Relaxed structures from a DFT study of CH3 adsorbed on Rh(211) precovered with 1.7 (MeCp) per nm²

They can include metastable forms and reference structures, such as a clean host or a free molecule. Learned potentials proposed many of the starting structures, and made any amorphous part.

A slab (C19H24Rh120), relaxed in rev-vdW-DF2 with the first 60 atoms held:
163
Lattice="13.4753 0 0 -2.6951 13.2031 0 0 0 25" pbc="T T F"
Rh 6.738 0 6
Rh -0.27 1.32 6
Rh 6.199 2.641 6
Rh -0.808 3.961 6
Rh 5.66 5.281 6
Rh -1.347 6.601 6
Rh 5.121 7.922 6
Rh -1.887 9.242 6
Rh 4.582 10.562 6
Rh -2.426 11.883 6
Rh 2.156 0.44 6.778
Rh 8.624 1.76 6.778
Rh 1.617 3.081 6.778
Rh 8.085 4.401 6.778
Rh 1.078 5.721 6.778
Rh 7.546 7.042 6.778
Rh 0.539 8.362 6.778
Rh 7.007 9.682 6.778
Rh 0 11.002 6.778
Rh 6.468 12.323 6.778
Rh 11.05 0.88 7.556
Rh 4.043 2.2 7.556
Rh 10.511 3.521 7.556
Rh 3.504 4.841 7.556
Rh 9.972 6.161 7.556
Rh 2.965 7.482 7.556
Rh 9.433 8.802 7.556
Rh 2.426 10.122 7.556
Rh 8.894 11.443 7.556
Rh 1.887 12.763 7.556
Rh 0 0 8.334
Rh 6.468 1.32 8.334
Rh -0.539 2.641 8.334
Rh 5.929 3.961 8.334
Rh -1.078 5.281 8.334
Rh 5.39 6.601 8.334
Rh -1.617 7.922 8.334
Rh 4.851 9.242 8.334
Rh -2.156 10.562 8.334
Rh 4.312 11.883 8.334
Rh 8.894 0.44 9.112
Rh 1.887 1.76 9.112
Rh 8.355 3.081 9.112
Rh 1.347 4.401 9.112
Rh 7.816 5.721 9.112
Rh 0.808 7.042 9.112
Rh 7.277 8.362 9.112
Rh 0.27 9.682 9.112
Rh 6.738 11.002 9.112
Rh -0.269 12.323 9.112
Rh 4.312 0.88 9.89
Rh 10.78 2.2 9.89
Rh 3.773 3.521 9.89
Rh 10.241 4.841 9.89
Rh 3.234 6.161 9.89
Rh 9.702 7.482 9.89
Rh 2.695 8.802 9.89
Rh 9.163 10.122 9.89
Rh 2.156 11.443 9.89
Rh 8.624 12.763 9.89
Rh 6.724 0 10.662
Rh 13.197 1.314 10.659
Rh 6.182 2.635 10.67
Rh 12.648 3.955 10.661
Rh 5.647 5.276 10.652
Rh 12.11 6.597 10.659
Rh 5.103 7.918 10.654
Rh 11.57 9.24 10.661
Rh 4.564 10.565 10.66
Rh 11.036 11.881 10.661
Rh 2.145 0.424 11.421
Rh 8.611 1.748 11.429
Rh 1.598 3.063 11.4
Rh 8.066 4.398 11.424
Rh 1.06 5.714 11.388
Rh 7.522 7.022 11.416
Rh 0.516 8.366 11.394
Rh 6.979 9.678 11.397
Rh -0.027 11.009 11.423
Rh 6.452 12.342 11.418
Rh 11.052 0.883 12.181
Rh 4.046 2.199 12.233
Rh 10.511 3.52 12.215
Rh 3.504 4.837 12.191
Rh 9.972 6.157 12.185
Rh 2.963 7.488 12.173
Rh 9.439 8.793 12.193
Rh 2.424 10.133 12.198
Rh 8.894 11.465 12.196
Rh 1.884 12.769 12.195
Rh 0 0.004 13.037
Rh 6.466 1.312 13.027
Rh -0.54 2.643 13.029
Rh 5.934 3.967 13.018
Rh 12.394 5.284 13.041
Rh 5.373 6.606 13.025
Rh -1.611 7.91 13.029
Rh 4.83 9.243 13.029
Rh 11.317 10.562 13.034
Rh 4.306 11.89 13.018
Rh 1.854 1.777 13.684
Rh 8.328 3.073 13.669
Rh 1.299 4.397 13.688
Rh 0.795 7.02 13.693
Rh 7.237 8.38 13.672
Rh 0.256 9.641 13.683
Rh 6.707 10.97 13.661
Rh 7.747 5.735 13.83
Rh -0.322 12.304 13.848
Rh 8.84 0.413 13.901
Rh 10.779 2.184 14.439
Rh 3.734 3.534 14.447
Rh 2.648 8.742 14.41
Rh 9.105 10.106 14.395
Rh 4.244 0.878 14.478
Rh 10.161 4.837 14.463
Rh 3.168 6.123 14.464
Rh 9.634 7.493 14.458
Rh 2.099 11.394 14.468
Rh 8.584 12.71 14.484
C 8.739 1.077 16.024
C 7.881 5.859 15.986
C -0.191 12.309 16.024
C 6.153 12.853 15.987
H 5.313 12.166 16.11
H 7.801 1.615 16.171
C 8.904 4.827 16.246
C 3.638 5.044 16.2
C 3.128 0.435 16.274
C 10.069 1.642 16.339
H 3.835 3.916 16.33
H 6.84 5.691 16.284
C 8.546 7.15 16.281
H -1.936 11.044 16.26
C 0.906 11.332 16.267
C 7.545 12.475 16.345
H -2.291 12.781 16.266
C 10.971 0.505 16.51
H 8.627 3.815 16.532
C 10.154 5.467 16.549
C 4.523 0.266 16.567
H 2.528 1.293 16.583
H 4.537 5.531 16.607
C 9.936 6.92 16.576
H 7.99 8.034 16.599
H 0.693 10.306 16.572
H 7.394 10.334 16.597
C -1.562 12.025 16.594
C 2.122 12.035 16.563
H 2.756 5.228 16.834
H -1.581 7.772 16.864
H 11.923 0.584 17.036
H 10.183 2.537 16.959
H 11.011 4.999 17.039
H 2.998 11.602 17.049
H 5.162 1.005 17.053
C 7.839 11.208 17.104
H 10.553 8.905 17.152
H 8.922 11.043 17.207
C 10.874 7.861 17.271
H -1.52 12.026 17.702
H 7.408 11.259 18.122
H 10.92 7.631 18.351

A slab (C19H24Rh120), relaxed in rev-vdW-DF2 with the first 60 atoms held:
163
Lattice="13.4753 0 0 -2.6951 13.2031 0 0 0 25" pbc="T T F"
Rh 6.738 0 6
Rh -0.27 1.32 6
Rh 6.199 2.641 6
Rh -0.808 3.961 6
Rh 5.66 5.281 6
Rh -1.347 6.601 6
Rh 5.121 7.922 6
Rh -1.887 9.242 6
Rh 4.582 10.562 6
Rh -2.426 11.883 6
Rh 2.156 0.44 6.778
Rh 8.624 1.76 6.778
Rh 1.617 3.081 6.778
Rh 8.085 4.401 6.778
Rh 1.078 5.721 6.778
Rh 7.546 7.042 6.778
Rh 0.539 8.362 6.778
Rh 7.007 9.682 6.778
Rh 0 11.002 6.778
Rh 6.468 12.323 6.778
Rh 11.05 0.88 7.556
Rh 4.043 2.2 7.556
Rh 10.511 3.521 7.556
Rh 3.504 4.841 7.556
Rh 9.972 6.161 7.556
Rh 2.965 7.482 7.556
Rh 9.433 8.802 7.556
Rh 2.426 10.122 7.556
Rh 8.894 11.443 7.556
Rh 1.887 12.763 7.556
Rh 0 0 8.334
Rh 6.468 1.32 8.334
Rh -0.539 2.641 8.334
Rh 5.929 3.961 8.334
Rh -1.078 5.281 8.334
Rh 5.39 6.601 8.334
Rh -1.617 7.922 8.334
Rh 4.851 9.242 8.334
Rh -2.156 10.562 8.334
Rh 4.312 11.883 8.334
Rh 8.894 0.44 9.112
Rh 1.887 1.76 9.112
Rh 8.355 3.081 9.112
Rh 1.347 4.401 9.112
Rh 7.816 5.721 9.112
Rh 0.808 7.042 9.112
Rh 7.277 8.362 9.112
Rh 0.27 9.682 9.112
Rh 6.738 11.002 9.112
Rh -0.269 12.323 9.112
Rh 4.312 0.88 9.89
Rh 10.78 2.2 9.89
Rh 3.773 3.521 9.89
Rh 10.241 4.841 9.89
Rh 3.234 6.161 9.89
Rh 9.702 7.482 9.89
Rh 2.695 8.802 9.89
Rh 9.163 10.122 9.89
Rh 2.156 11.443 9.89
Rh 8.624 12.763 9.89
Rh 6.721 -0.001 10.664
Rh 13.187 1.323 10.669
Rh 6.185 2.635 10.66
Rh 12.656 3.958 10.664
Rh 5.645 5.276 10.659
Rh 12.111 6.595 10.664
Rh 5.102 7.921 10.662
Rh 11.568 9.24 10.656
Rh 4.569 10.562 10.652
Rh 11.035 11.882 10.654
Rh 2.131 0.445 11.397
Rh 8.602 1.758 11.424
Rh 1.601 3.091 11.415
Rh 8.075 4.383 11.405
Rh 1.067 5.709 11.417
Rh 7.527 7.037 11.393
Rh 0.514 8.345 11.399
Rh 6.975 9.7 11.431
Rh -0.023 10.997 11.391
Rh 6.447 12.311 11.433
Rh 11.051 0.891 12.218
Rh 4.045 2.21 12.201
Rh 10.518 3.518 12.192
Rh 3.504 4.848 12.191
Rh 9.982 6.154 12.194
Rh 2.973 7.468 12.205
Rh 9.426 8.817 12.188
Rh 2.425 10.111 12.188
Rh 8.888 11.447 12.18
Rh 1.883 12.748 12.204
Rh 6.458 1.328 13.04
Rh -0.536 2.651 13.042
Rh 5.928 3.967 13.026
Rh -1.07 5.282 13.034
Rh 5.384 6.595 13.023
Rh 11.847 7.931 13.037
Rh 4.837 9.234 13.02
Rh 11.311 10.576 13.035
Rh 4.31 11.878 13.012
Rh 10.776 13.201 13.028
Rh 8.869 0.431 13.67
Rh 1.871 1.73 13.681
Rh 7.78 5.739 13.67
Rh 0.781 7.077 13.686
Rh 7.25 8.326 13.669
Rh 0.212 9.689 13.686
Rh -0.301 12.316 13.693
Rh 8.289 3.082 13.817
Rh 1.296 4.396 13.843
Rh 6.684 10.975 13.908
Rh 4.254 0.84 14.411
Rh 9.647 7.468 14.395
Rh 2.112 11.451 14.449
Rh 8.621 12.745 14.437
Rh 10.706 2.201 14.48
Rh 3.723 3.488 14.463
Rh 10.157 4.854 14.466
Rh 3.169 6.171 14.466
Rh 2.606 8.851 14.458
Rh 9.125 10.075 14.467
C 8.387 3.166 15.97
C 1.484 4.428 16.004
C 6.694 10.197 15.993
C 6.63 11.627 16.042
H 5.841 9.527 16.109
H 7.35 2.946 16.248
C 2.625 10.053 16.189
H 5.71 12.193 16.204
C 9.463 2.193 16.26
C 2.55 3.437 16.275
H 0.45 4.214 16.298
C 8.977 4.493 16.253
C 2.095 5.749 16.291
C 8.078 9.796 16.319
H 2.275 11.144 16.338
C 7.979 12.149 16.351
H 8.37 5.358 16.527
C 8.861 10.985 16.533
H 9.241 1.174 16.572
H 2.333 2.41 16.573
C 10.67 2.908 16.569
C 3.772 4.136 16.553
C 10.369 4.348 16.588
C 3.496 5.578 16.577
H 1.505 6.613 16.605
H 3.649 10.031 16.595
H 5.413 6.528 16.838
H 8.314 8.821 16.753
H 1.924 9.495 16.833
H 10.785 11.883 16.914
H 4.654 3.703 17.03
H 12.236 5.374 16.967
H 8.117 13.034 16.982
H 11.544 2.488 17.073
H 10.788 6.368 17.211
H 4.021 7.579 17.193
H 10.737 10.125 17.163
C 11.198 5.354 17.331
C 4.401 6.552 17.274
C 10.161 11.054 17.277
H 4.489 6.295 18.346
H 11.225 5.112 18.41
H 9.973 11.214 18.355

A slab (C19H24Rh120), relaxed in rev-vdW-DF2 with the first 60 atoms held:
163
Lattice="13.4753 0 0 -2.6951 13.2031 0 0 0 25" pbc="T T F"
Rh 6.738 0 6
Rh -0.27 1.32 6
Rh 6.199 2.641 6
Rh -0.808 3.961 6
Rh 5.66 5.281 6
Rh -1.347 6.601 6
Rh 5.121 7.922 6
Rh -1.887 9.242 6
Rh 4.582 10.562 6
Rh -2.426 11.883 6
Rh 2.156 0.44 6.778
Rh 8.624 1.76 6.778
Rh 1.617 3.081 6.778
Rh 8.085 4.401 6.778
Rh 1.078 5.721 6.778
Rh 7.546 7.042 6.778
Rh 0.539 8.362 6.778
Rh 7.007 9.682 6.778
Rh 0 11.002 6.778
Rh 6.468 12.323 6.778
Rh 11.05 0.88 7.556
Rh 4.043 2.2 7.556
Rh 10.511 3.521 7.556
Rh 3.504 4.841 7.556
Rh 9.972 6.161 7.556
Rh 2.965 7.482 7.556
Rh 9.433 8.802 7.556
Rh 2.426 10.122 7.556
Rh 8.894 11.443 7.556
Rh 1.887 12.763 7.556
Rh 0 0 8.334
Rh 6.468 1.32 8.334
Rh -0.539 2.641 8.334
Rh 5.929 3.961 8.334
Rh -1.078 5.281 8.334
Rh 5.39 6.601 8.334
Rh -1.617 7.922 8.334
Rh 4.851 9.242 8.334
Rh -2.156 10.562 8.334
Rh 4.312 11.883 8.334
Rh 8.894 0.44 9.112
Rh 1.887 1.76 9.112
Rh 8.355 3.081 9.112
Rh 1.347 4.401 9.112
Rh 7.816 5.721 9.112
Rh 0.808 7.042 9.112
Rh 7.277 8.362 9.112
Rh 0.27 9.682 9.112
Rh 6.738 11.002 9.112
Rh -0.269 12.323 9.112
Rh 4.312 0.88 9.89
Rh 10.78 2.2 9.89
Rh 3.773 3.521 9.89
Rh 10.241 4.841 9.89
Rh 3.234 6.161 9.89
Rh 9.702 7.482 9.89
Rh 2.695 8.802 9.89
Rh 9.163 10.122 9.89
Rh 2.156 11.443 9.89
Rh 8.624 12.763 9.89
Rh 6.723 0.002 10.658
Rh 13.2 1.317 10.662
Rh 6.185 2.64 10.668
Rh 12.652 3.952 10.666
Rh 5.644 5.273 10.661
Rh 12.11 6.595 10.658
Rh 5.105 7.916 10.651
Rh 11.568 9.239 10.656
Rh 4.564 10.565 10.652
Rh 11.029 11.883 10.665
Rh 2.137 0.448 11.422
Rh 8.612 1.752 11.423
Rh 1.604 3.065 11.422
Rh 8.074 4.4 11.422
Rh 1.064 5.702 11.394
Rh 7.528 7.018 11.413
Rh 0.521 8.355 11.386
Rh 6.976 9.675 11.398
Rh -0.032 11.004 11.399
Rh 6.439 12.341 11.424
Rh 11.051 0.881 12.187
Rh 4.043 2.209 12.2
Rh 10.516 3.52 12.216
Rh 3.509 4.837 12.233
Rh 9.973 6.157 12.186
Rh 2.964 7.476 12.19
Rh 9.436 8.795 12.188
Rh 2.424 10.128 12.171
Rh 8.89 11.462 12.197
Rh 1.884 12.774 12.196
Rh 13.467 0.002 13.042
Rh 6.46 1.326 13.018
Rh -0.537 2.635 13.031
Rh 5.936 3.969 13.032
Rh -1.079 5.285 13.034
Rh 5.398 6.599 13.014
Rh -1.608 7.92 13.028
Rh 4.828 9.241 13.021
Rh 11.316 10.556 13.035
Rh 4.291 11.882 13.018
Rh 8.332 3.079 13.671
Rh 1.316 4.415 13.684
Rh 0.761 7.036 13.686
Rh 7.246 8.376 13.671
Rh 0.257 9.661 13.692
Rh 6.704 10.964 13.657
Rh -0.284 12.283 13.684
Rh 1.836 1.737 13.849
Rh 8.822 0.416 13.878
Rh 7.761 5.737 13.859
Rh 10.773 2.17 14.449
Rh 3.187 6.175 14.445
Rh 9.107 10.111 14.396
Rh 2.107 11.383 14.408
Rh 4.264 0.832 14.466
Rh 3.705 3.52 14.484
Rh 10.179 4.835 14.463
Rh 9.657 7.506 14.451
Rh 2.635 8.764 14.46
Rh 8.541 12.701 14.51
C 6.002 12.886 15.944
C 8.698 1.114 15.996
C 1.978 1.722 16.019
C 7.928 5.866 16.039
H 5.11 12.263 16.047
H 7.798 1.72 16.122
H 6.125 4.702 16.248
C 3.111 7.691 16.197
H 0.287 0.413 16.27
C 3.088 0.758 16.264
C 10.057 1.578 16.342
H -0.136 2.137 16.268
C 2.58 3.058 16.272
C 8.98 4.843 16.264
H 5.864 6.451 16.321
H 3.231 6.555 16.342
C 8.614 7.164 16.284
C 7.354 12.404 16.325
C 10.861 0.367 16.539
C 10.234 5.486 16.545
C 10.005 6.931 16.546
H 6.996 10.281 16.529
C 0.622 1.409 16.596
C 4.291 1.479 16.566
C 3.973 2.906 16.579
H 8.709 3.837 16.58
H 1.966 3.907 16.581
C 6.552 5.645 16.614
H 8.058 8.044 16.614
H 4.04 8.134 16.587
H 0.189 12.934 16.573
H 2.244 7.934 16.833
H 5.176 1.06 17.047
H 10.217 2.455 16.978
H 11.104 5.02 17.012
H 10.701 7.647 16.984
C 7.538 11.093 17.041
H 11.781 0.363 17.119
H 4.585 3.647 17.091
H 8.602 10.814 17.112
H 0.672 1.423 17.703
H 6.603 5.613 17.721
H 7.142 11.166 18.072

A slab (C19H24Rh120), relaxed in rev-vdW-DF2 with the first 60 atoms held:
163
Lattice="13.4753 0 0 -2.6951 13.2031 0 0 0 25" pbc="T T F"
Rh 6.738 0 6
Rh -0.27 1.32 6
Rh 6.199 2.641 6
Rh -0.808 3.961 6
Rh 5.66 5.281 6
Rh -1.347 6.601 6
Rh 5.121 7.922 6
Rh -1.887 9.242 6
Rh 4.582 10.562 6
Rh -2.426 11.883 6
Rh 2.156 0.44 6.778
Rh 8.624 1.76 6.778
Rh 1.617 3.081 6.778
Rh 8.085 4.401 6.778
Rh 1.078 5.721 6.778
Rh 7.546 7.042 6.778
Rh 0.539 8.362 6.778
Rh 7.007 9.682 6.778
Rh 0 11.002 6.778
Rh 6.468 12.323 6.778
Rh 11.05 0.88 7.556
Rh 4.043 2.2 7.556
Rh 10.511 3.521 7.556
Rh 3.504 4.841 7.556
Rh 9.972 6.161 7.556
Rh 2.965 7.482 7.556
Rh 9.433 8.802 7.556
Rh 2.426 10.122 7.556
Rh 8.894 11.443 7.556
Rh 1.887 12.763 7.556
Rh 0 0 8.334
Rh 6.468 1.32 8.334
Rh -0.539 2.641 8.334
Rh 5.929 3.961 8.334
Rh -1.078 5.281 8.334
Rh 5.39 6.601 8.334
Rh -1.617 7.922 8.334
Rh 4.851 9.242 8.334
Rh -2.156 10.562 8.334
Rh 4.312 11.883 8.334
Rh 8.894 0.44 9.112
Rh 1.887 1.76 9.112
Rh 8.355 3.081 9.112
Rh 1.347 4.401 9.112
Rh 7.816 5.721 9.112
Rh 0.808 7.042 9.112
Rh 7.277 8.362 9.112
Rh 0.27 9.682 9.112
Rh 6.738 11.002 9.112
Rh -0.269 12.323 9.112
Rh 4.312 0.88 9.89
Rh 10.78 2.2 9.89
Rh 3.773 3.521 9.89
Rh 10.241 4.841 9.89
Rh 3.234 6.161 9.89
Rh 9.702 7.482 9.89
Rh 2.695 8.802 9.89
Rh 9.163 10.122 9.89
Rh 2.156 11.443 9.89
Rh 8.624 12.763 9.89
Rh 6.724 0.001 10.664
Rh 13.196 1.313 10.66
Rh 6.183 2.635 10.669
Rh 12.649 3.955 10.655
Rh 5.647 5.276 10.652
Rh 12.113 6.599 10.653
Rh 5.103 7.917 10.655
Rh 11.569 9.241 10.663
Rh 4.563 10.565 10.661
Rh 11.036 11.88 10.661
Rh 2.145 0.425 11.418
Rh 8.613 1.749 11.428
Rh 1.597 3.062 11.4
Rh 8.062 4.405 11.435
Rh 1.055 5.712 11.391
Rh 7.522 7.014 11.425
Rh 0.515 8.366 11.394
Rh 6.977 9.677 11.4
Rh -0.027 11.008 11.421
Rh 6.449 12.341 11.418
Rh 11.051 0.878 12.184
Rh 4.045 2.2 12.233
Rh 10.504 3.52 12.197
Rh 3.504 4.836 12.191
Rh 9.97 6.16 12.18
Rh 2.963 7.486 12.175
Rh 9.435 8.788 12.191
Rh 2.424 10.138 12.201
Rh 8.894 11.456 12.194
Rh 1.884 12.769 12.198
Rh -0.002 0.004 13.037
Rh 6.47 1.315 13.027
Rh 12.93 2.643 13.03
Rh 5.932 3.962 13.012
Rh 12.394 5.282 13.03
Rh 5.371 6.602 13.015
Rh 11.857 7.904 13.032
Rh 4.83 9.245 13.029
Rh 11.314 10.56 13.04
Rh 4.302 11.889 13.022
Rh 1.852 1.776 13.682
Rh 8.341 3.078 13.672
Rh 1.298 4.396 13.689
Rh 0.797 7.019 13.692
Rh 7.236 8.383 13.668
Rh 0.254 9.639 13.674
Rh 6.71 10.969 13.666
Rh -0.324 12.303 13.833
Rh 8.839 0.421 13.899
Rh 7.757 5.722 13.9
Rh 10.782 2.185 14.44
Rh 3.731 3.532 14.447
Rh 10.232 4.852 14.439
Rh 2.651 8.743 14.411
Rh 9.107 10.111 14.396
Rh 4.246 0.875 14.476
Rh 3.168 6.121 14.468
Rh 9.648 7.508 14.469
Rh 2.083 11.392 14.488
Rh 8.575 12.714 14.48
C 8.772 1.089 16.03
C 7.933 5.107 16.027
C 7.435 6.449 15.979
C -0.169 12.328 15.993
C 6.101 12.86 15.978
H 6.389 6.734 16.089
H 5.226 12.218 16.085
H 7.87 1.683 16.186
H 7.309 4.226 16.193
C 3.617 5.029 16.204
C 3.119 0.453 16.273
C 10.13 1.574 16.346
H 3.768 3.892 16.333
C 9.377 5.151 16.34
C 8.551 7.357 16.311
H -0.226 9.475 16.263
C 0.892 11.333 16.31
H -1.206 12.116 16.28
C 7.472 12.421 16.311
C 10.979 0.385 16.537
C 9.735 6.566 16.529
C 4.513 0.284 16.575
H 2.516 1.316 16.559
H 4.527 5.479 16.63
C 2.108 12.053 16.584
H 8.386 8.345 16.747
H 7.679 11.437 16.737
H 2.734 5.236 16.83
H 12.94 1.196 16.933
H 11.858 6.512 16.92
H 1.419 9.321 16.934
C 0.542 9.984 16.873
H 10.279 2.449 16.988
H 9.834 4.39 16.981
H 5.151 1.025 17.059
H 2.976 11.624 17.088
H 11.098 8.094 17.209
C 12.261 0.418 17.316
C 10.949 7.008 17.292
H 10.089 12.656 17.263
H 0.13 10.104 17.894
H 12.057 0.639 18.38
H 10.838 6.757 18.363
